We ran DFT (PBEsol) on AuAg2 [Immm] and found that its calculated bandgap energy is 0.00 eV. We ran HSE06 hybrid DFT on Nb4CrFeB4 [P4/m] and found that its calculated bandgap energy is 0.00 eV. When bulk AlP (zincblende, F-43m) is measured, the band gap is 2.45 eV (298 K, indirect). We ran HSE06 hybrid DFT on the B8 AlP (112̄0) surface (10.7 Å thick film) and found that its calculated bandgap energy is 0.00 eV. We ran HISS+SOC on the Ga₃In₂P₂Sb₃ (010) surface [Cm, No. 8] (6.4 Å thick film) and found that its calculated bandgap energy is 0.96 eV.